Computed values

In4PbGe3Te4 (space group Pm), +2.25% biaxial strain in the (001) plane by r2SCAN+rVV10 (remark: doubtful) -> elastic strain energy 7.436 meV atom⁻¹
Hf2S (space group P63/mmc) by HSE06 hybrid DFT -> atomic volume 19.4 Å3/atom
NaKRbAs (space group P63mc, no. 186) by PET-MAD-S 1.6 (machine-learned potential) -> lowest zone-centre optic mode frequency (negative when imaginary) 47.30 cm-1
Pb4H6Cl10Si4 (space group P-1), -2.4% uniaxial strain along [100] by B3PW91 -> computed energy band gap 3.32 eV
NaSbO3 (space group Cmcm, no. 63), uniaxially strained by -1% along [010] by r2SCAN meta-GGA -> computed energy band gap 1.67 eV [measured: unstrained NaSbO3 (ilmenite, R-3): band gap = 3.6 eV]
BiHBrI (space group P3m1, no. 156) by r2SCANh -> computed energy band gap 1.40 eV
Rh5NiCe2B2 (space group I4/mmm, no. 139) by MACE-MPA-0 (machine-learned potential) -> atomic volume 14.8 Å3/atom
SmAlH6 (space group R-3m) by DFT (PBEsol) -> DOS within ~0.2 eV of E_F 0.625 states/eV per atom, spin polarization P close to the Fermi level 100 %, highest spin magnetic moment among all atomic sites 5.115 μ_B
Zn2Ni4CoFeC2 (space group I4/mmm, no. 139) by DFT (PBEsol) -> lowest zone-centre optic mode frequency (negative when imaginary) 71.55 cm-1
HgLi2SiSe4 (space group C2, no. 5) by HSE06 hybrid DFT -> atomic volume 24.4 Å3/atom
In3NiMn2 (space group P4/mmm, no. 123), (110)-plane biaxial strain: +1% by r2SCAN meta-GGA -> net spin moment 1.14 μB/atom
Bi4SrBaO12 (space group C2/m, no. 12), (001)-plane biaxial strain: +1.6% by DFT (PBEsol) -> computed minimum vertical band gap 1.461 eV